| Crystal | Symmetry | System | Theory | Result |
|---|---|---|---|---|
| Ca6NiSb2 | P-62m | substitutional Sn on the Sb site, on 1 of 12 sublattice sites | r2SCAN | lattice constant a 8.302 Å; lattice constant c 4.474 Å; mean distance from the doped site to its 9 nearest neighbours 3.297 Å; change in volume per atom 0.167 % |
| Ir2PdSi2 | C2/m | - | r2SCAN | lattice constant a 6.977 Å; lattice constant b 4.040 Å; lattice constant c 5.124 Å; density 12.58 g/cm³; mean distance to the nearest neighbour 2.427 Å; mean distance from Pd to its 6 nearest neighbours 2.569 Å |